Simulation summary

Within r²SCAN+D3(BJ), MgCdZnS3 (Cm) is found to have a harmonic average of the effective mass of holes over crystal directions of 0.537 m_0.